Simulation summary

r2SCAN predicts that Ca₃SeSiC₂ (Cmmm, #65) (remark: doubtful: the cell and its end members may not have kept one structure) has a ΔE_mix vs. Cmmm Ca₃SeC₃ and Cmmm Ca₃SeSi₃ of 316.6 meV per atom.